Calculated properties

| crystal | symmetry | theory | volume per atom [Å³ per atom] |
|---|---|---|---|
| tetragonal scandium titanium nitride (ScTi₂N₃) | I4/mmm, #139 | r²SCAN | 10.1 |